| Formula | Space group | Method | GH [GPa] | Hill-averaged Young's modulus [GPa] | c11 [GPa] | c12 [GPa] | c13 [GPa] | c33 [GPa] |
|---|---|---|---|---|---|---|---|---|
| BaNiCuSi | P-6m2 | PET-OMat-S (machine-learned potential) | 24.11 | 64.35 | 146.9 | 59.78 | 22.95 | 100.2 |